Simulation summary

A Pd-for-Al substitution in ordered In$_{0.75}$Al$_{0.25}$As in #215 (chemically ordered alloy) was studied in DD-RSH-CAM, where its shortest Pd–As separation, defect charge +1 equals 2.41 Å, its Pd off-site displacement, q = +1 equals 0.25 Å, its shortest Pd–As separation, defect charge 0 equals 2.42 Å, its Pd off-site displacement, q = 0 equals 0.28 Å, its shortest Pd–As separation, defect charge -1 equals 2.46 Å and its Pd off-site displacement, q = -1 equals 0.17 Å.